DFT results

LAK on r²SCAN geometries run on a-InGaZnO₄ at a low density of 5.53 g/cm³, O atom (bonded to 1 In, 1 Ga and 2 Zn; 3.08 Å from the defect) at an O vacancy holding two H (charge +2; as one H on metal and a hydroxyl; the missing O was bonded to 2 In, 1 Ga and 1 Zn; nearest metals Ga at 1.7 Å, Zn at 2.0 Å, In at 2.6 Å, In at 2.9 Å and Ga at 3.1 Å) (remark: such values missed their lab check; a learned potential made the glass; the sign means little, as η is near 1) finished: ¹⁷O quadrupolar coupling constant C_Q = -1.39 MHz
PBE0-D3(BJ)/SMD//B3LYP-D4 run on Si–O bond scission in Si(CH₃)₂(OH)-OSiH₃, a molecular model of low-k organosilicate glass, via acidic hydrolysis with H₃O⁺ in water, plus 3 explicit H2O, etchant conc. 1 M, proceeding associatively (remark: this method missed its lab check; probably too high, as the hydronium must stay beside the bond) finished: G(reactant complex) − G(separated reactants) at 25 °C = 26.0 kJ mol⁻¹, first transition-state free energy with respect to infinitely separated reactants (silicon–oxygen bond formation and hydrogen transfer, 25 °C) = 103.3 kJ mol⁻¹, Gibbs free energy change for forming the intermediate adduct from the separated reactants at 25 °C = 95.4 kJ mol⁻¹, relative Gibbs energy of TS2 (Si-O cleavage and H transfer, 25 °C, separated reactants = 0) = 102.4 kJ mol⁻¹, free energy of the product complex with respect to the isolated reactants at 25 °C = 41.5 kJ mol⁻¹
CCSD(T)//ωB97X-D3(BJ) run on gas-phase dissociative electron attachment e⁻ + CH2SiMe3 → SiMe3⁻ + CH2, parent molecule: trimethylsilylmethyl radical (remark: not checked against measurements) finished: thermodynamic threshold (T = 0 K) = 3.43 eV
r²SCAN-D4/SMD//B3LYP-D4 with 12 explicit outer waters run on aqueous-phase dissociation according to [Cu(NH₂OH)(H₂O)₃]⁺ ⇄ H⁺ + [Cu(NH₂OH)(OH)] + 2 H₂O, ligand, in any protonation state: hydroxylamine (remark: the same calculation in ωB97M-V/SMD missed its lab check; the method's mean absolute error on like measurements is 2.6 log units) finished: pKa (25 °C) = 5.4
LDA run on Gd-doped m-ZrO₂ (P21/c), 12.5 cat% Gd, with 3.12% compensating O vacancies, stress-free, Zr₂₈Gd₄O₆₂ SQS supercell, one configuration (remark: not checked against measurements) finished: mean high-frequency relative permittivity = 5.14
r²SCAN+rVV10 run on vacuum-separated ZrO₂ (111) slab containing 10 cation planes and constructed from the non-centrosymmetric orthorhombic structure (space group Pca2_1), polar axis ∥ c, adsorbate-free (remark: not checked against measurements) finished: mean cation q_Bader (cation layer 7 from the +P face) = 2.68 e, mean cation q_Bader (cation layer 8 from the +P face) = 2.68 e, mean cation q_Bader (cation layer 9 from the +P face) = 2.69 e, mean cation q_Bader (cation layer 10 from the +P face) = 2.65 e
PBEsol on HSE06 geometries run on Al₀.₂₅Ga₀.₇₅N/SiO₂ heterostructure formed on the polar surfaces of Al₀.₂₅Ga₀.₇₅N, model's only O atom bonded to two Ga and one Si in the amorphous SiO2 in a stack (remark: atoms' shifts narrowly missed their lab check; one small model of the interface) finished: initial-state O 1s binding energy minus the mean value inside amorphous SiO₂ = 0.41 eV
harmonic transition-state theory on RPBE//rev-vdW-DF2 run on Cl abstraction from CuCl* by Al(CH₃CH(CH₂)CH₃)3* to produce Cu* and Al(CH₃CH(CH₂)CH₃)3Cl* on the Al-terminated θ-CuAl₂(001) slab (remark: only an estimate, as no saddle converged; further bonds break past the saddle) finished: base-10 logarithm of the per-site forward rate constant in s⁻¹ at 200 °C and unit coverages = -4.3, base-10 logarithm of the per-site forward rate constant in s⁻¹ at 300 °C and unit coverages = -1.6, base-10 logarithm of the per-site forward rate constant in s⁻¹ at 400 °C and unit coverages = 0.3
r²SCAN with spin–orbit coupling run on Pt2Te3 [R-3m], r2SCAN structure (remark: without dispersion, so weakly bound layers or chains may lie too far apart) finished: ρ₀λ product along a (constant mean free path approximation) = 23.7 ×10⁻¹⁶ Ω m², (ρ₀λ)_c, constant mean free path = 107 ×10⁻¹⁶ Ω m², ρ·λ (constant-MFP model, with ρ taken as 3/Tr σ) = 32.0 ×10⁻¹⁶ Ω m²
scalar-relativistic CCSD(T) run on neutral O atom interacting with a neutral Ar atom in vacuum, lowest state found, E(AB) − E(A) − E(B) (remark: not checked against measurements) finished: V(r = 0.1 Å) = 10680.3 eV, V(r = 0.125 Å) = 7504.6 eV, V(r = 0.15 Å) = 5546.4 eV, V(r = 0.2 Å) = 3295.7 eV, V(r = 0.25 Å) = 2082.2 eV, V(r = 0.3 Å) = 1380.3 eV
BEEF-vdW on rev-vdW-DF2 geometries run on clean Ir(111), ordered monolayer of the thiol C18H38S (R-SH → RS* + ½ H2, R = octadecyl), surface density 4.49 molecules per nm², 2 in each cell (remark: not checked against measurements) finished: work function of the bare surface = 5.72 eV
ωB97X-D3(BJ) run on gaseous Mo(CO)5(PF3)⁻, doublet, anion of: pentacarbonyl(trifluorophosphine)molybdenum finished: highest Hirshfeld spin population on one carbonyl ligand = 0.15, Hirshfeld spin population on the trifluorophosphine ligand = 0.42
harmonic transition-state theory on RPBE//rev-vdW-DF2 run on CH₃CH₂CH₂* → CH₃CHCH₂* + H* on Ru(101̄1) finished: decadic logarithm of the forward rate coefficient in s⁻¹ at 200 °C = 11.3, decadic logarithm of the forward rate coefficient in s⁻¹ at 300 °C = 11.6, decadic logarithm of the forward rate coefficient in s⁻¹ at 400 °C = 11.8, log10 of the backward rate constant in site⁻¹ s⁻¹ at 300 °C and unit coverages = 7.7
r2SCAN run on substitutional Zn on Si sites at the (110) twin boundary of MnP-type NiSi, areal solute density 1/0.68 nm⁻² (remark: not checked against measurements; the fracture surfaces are metastable) finished: change in Griffith work of interfacial separation per solute atom (Rice-Wang, negative if embrittling), solute at the energetically preferred site on either fracture surface = 0.15 eV, change in the Griffith work of interfacial separation due to the solute (most stable site on either fracture surface) = 0.04 J m⁻², ΔE_seg,surf vs substitutional site in bulk NiSi, most stable site on either fracture surface, negative if bound = -0.19 eV
r2SCAN run on TiAl [P4/mmm], L10 structure, in tension along [001], other stresses relaxed (remark: past the first instability in r2SCAN) finished: volumetric strain at a tensile strain of 20% = 9.7 %, volumetric strain at a tensile strain of 22.5% = 11.5 %, volumetric strain at a tensile strain of 25% = 13.2 %, volumetric strain at a tensile strain of 27.5% = 15.1 %, volumetric strain at a tensile strain of 30% = 16.9 %, volumetric strain at a tensile strain of 32.5% = 18.9 %
ωB97M-V//ωB97X-D3(BJ) run on gas-phase ion-pair formation e⁻ + Zr(OiPr)3 → Zr(OiPr)2⁺ + OiPr⁻ + e⁻ (remark: not checked against measurements) finished: thermodynamic threshold (T = 0 K) = 9.05 eV
PBE0-D3(BJ) run on the gas-phase reaction Se(tBu)2 → SeH(tBu) + Me2C=CH2 finished: size of the imaginary frequency along the reaction coordinate at the transition state = 270 cm⁻¹, interatomic distance between carbon and hydrogen in the transition state, for the bond that breaks = 1.237 Å, interatomic distance between selenium and carbon in the transition state, for the bond that breaks = 2.896 Å, forming Se-H bond length in the transition state = 1.868 Å
RPBE on rescaled r²SCAN geometries run on ruthenium aluminide (RuAl) [Pm3̄m, #221], F bound to the Ru vacancy, 2 Al and 2 Ru around the fluorine atom (remark: not checked against measurements) finished: interstitial F–vacancy binding energy without zero-point correction (positive = attractive) = 2.94 eV, F–vacancy binding energy (relative to interstitial F, positive for attraction, with r2SCAN ZPE correction) = 2.96 eV
ωB97M-V//ωB97X-D3(BJ) run on gaseous S(O)H, name: hydridooxosulfur finished: weight of S-centered 3p orbitals in the vertical-ionization hole orbital = 57 %, weight of O-centered 2p orbitals in the vertical-ionization hole orbital = 41 %, √⟨r²⟩ of the orbital emptied upon vertical ionization = 1.4 Å
a collision-limit estimate on ωB97M(2)//PBE0-D3(BJ) run on gas-phase reaction WO2I2 → WO2I + I (remark: not checked against measurements) finished: log10(k∞,max/s⁻¹) at 200 °C = -17.8, log10(k∞,max/s⁻¹) at 300 °C = -11.7, log10(k∞,max/s⁻¹) at 400 °C = -7.4
ωB97M-V//ωB97X-D3(BJ) run on cleavage of free CoCl₂(NH₂)⁺ into CoCl₂ and NH₂ with the charge remaining on CoCl₂ (remark: not checked against measurements) finished: dissociation energy at 0 K = 2.27 eV
scalar-relativistic MP2 run on neutral In atom interacting with a neutral I atom in vacuum, lowest-energy state found, classical scattering from the repulsive branch, as a function of c.m. collision energy (remark: not checked against measurements) finished: momentum transfer cross-section σmt at a collision energy of 100 eV = 5.64 Å², momentum transfer cross-section σmt at a collision energy of 300 eV = 3.67 Å²
r²SCAN-D4//ωB97X-D3(BJ) run on polar dissociation of an isolated NiO(OH) molecule to NiO⁺ and OH⁻ by electron impact (remark: not checked against measurements) finished: thermodynamic threshold (T = 0 K) = 11.20 eV
transition-state theory on PBE0-D3(BJ) run on gas-phase reaction Ta(NtBu)H(NEtMe)2 → Ta(NtBu)(NEtMe) + HNEtMe (remark: not checked against measurements; the saddle lies below the separated products) finished: log10 of the HPL rate constant k∞ in s⁻¹ at 200 °C = -17.6, log10 of the HPL rate constant k∞ in s⁻¹ at 300 °C = -11.1, log10 of the HPL rate constant k∞ in s⁻¹ at 400 °C = -6.6
r²SCAN+rVV10 run on Hf₀.₅Zr₀.₅O₂ in the tetragonal P42/nmc structure with Sr replacing 3.12% of the cations, charge-balanced by vacancies on 1.56% of the O sites, epitaxially strained to the (001) plane of the polar phase at -3% biaxial strain, in its own lowest-energy orientation, single Zr₁₆Hf₁₅SrO₆₃ SQS (remark: not checked against measurements) finished: mean high-frequency relative permittivity = 4.88
r²SCAN+rVV10 run on wurtzite-type AlN with magnesium substituted on 8.33% and silicon on 8.33% of the cation sites, single-domain (0001) epitaxial film, -3% biaxial strain, alloy modeled by one Al₄₀Mg₄Si₄N₄₈ SQS finished: piezoelectric tensor component e33 at fixed internal coordinates = -0.55 C/m2, e33^int = 1.54 C/m2, clamped-ion C33 = 537 GPa
r2SCAN run on TaN [P-62m], H migration by the interstitial mechanism (remark: not checked against measurements) finished: migration energy Em along [001] excluding zero-point energy = 2.41 eV, zero-point-corrected activation energy for migration in the [001] direction = 2.38 eV
PBE0-D3(BJ)//ωB97X-D3(BJ) run on gas-phase ion-pair formation e⁻ + Mo(CO)(PMe3) → Mo(PMe3)⁻ + CO⁺ + e⁻ (remark: not checked against measurements) finished: thermodynamic threshold (T = 0 K) = 15.69 eV
PBE0-D3(BJ)/SMD//B3LYP-D4 with 12 explicit outer waters run on the aqueous equilibrium [Cu(OH)(H2O)] ⇌ [Cu(OH)2]⁻ + H⁺ (remark: the same calculation in ωB97M-V/SMD missed its lab check; the method's mean absolute error on like measurements is 2.2 log units) finished: pKa (25 °C) = 9.6
PBEsol ΔSCF on r²SCAN+rVV10 geometries run on O(2×1)/Mo(110) with threefold-hollow adsorption at θ_O = 0.5, F atom (in F3S; bonded to S; F-S 1.63 Å) of reacted SF6 (split into F3S (on O) and 3 × F (on Mo)), adsorbate coverage of 0.89 per nm² (remark: not checked against measurements; other products may be lower) finished: F 1s binding energy shift relative to F bonded to S in gas-phase SF₆ (work function of the adsorbate-free surface added) = -3.38 eV
r²SCAN-D4//ωB97X-D3(BJ) run on electron-impact fragmentation of GeCl₂I gas into the cation GeCl₂⁺ and the atomic anion I⁻ (remark: not checked against measurements) finished: thermodynamic threshold (T = 0 K) = 7.98 eV
HISS run on O dangling bond (backed by two Hf) with Cl in place of the O near the interface of amorphous HfO2 on monolayer WSe2, 1.5 angstroms inside the HfO₂ (amorphous) from interface 1 (remark: one site in one model; shallow levels aren't counted) finished: lowest-energy charge state throughout the monolayer WSe₂ gap = 0.00 e